Calculated properties

a-InGaZnO4 (cooling rate 270 K/ps), Zn atom (bonded to 3 O at 1.85 to 1.96 Å), non-defective cell, melt-quench realization 2 by HSE06 on r2SCAN geometries (remark: such values missed their lab check; a learned potential made the glass) => ⁶⁷Zn NMR quadrupolar coupling parameter C_Q 53.8 MHz